Simulation summary

Ba3FeO5 (space group Cm) by r2SCAN+U (remark: the magnetic order is undecided) -> largest atomic moment 3.21 μB, magnetisation 0.29 T, lead of parallel spins over the best other order 1 meV per magnetic atom
HfRhGa5 (space group P4/mmm) by r2SCAN -> volume 16.7 Å³/atom